{"compound": "chalcopyrite AgAlSe₂(110) surface", "space_group": "I4̄2d, tetragonal", "system": "6.4 Å film", "method": "PBEsol", "remark": "doubtful: it includes the strain energy of another functional's geometry", "surface energy [J/m2]": 0.4}
{"compound": "CaAl₂PbSi", "space_group": "P3m1, trigonal", "method": "PBE", "remark": "without LO-TO splitting", "highest zone-center phonon [cm-1]": 324}